Computed values

bare Cu(111), reaction C4H9S* → C4H8 + SH* at a full inhibitor layer of butanethiol (bound by BuSH → C4H9S* + ½ H2; 6.1 per nm²), 1.48 nm² cell; transition-state theory on optB88-vdW//r2SCAN+rVV10 (remark: r2SCAN+rVV10 missed its lab check on layers' densities and losses; a higher saddle may lie on the way; its electronic state is in doubt; with estimated vibrations); Arrhenius parameter E_a for the forward rate constant at 250 °C 2.00 eV; log10(k_f/s⁻¹) at 250 °C -6.3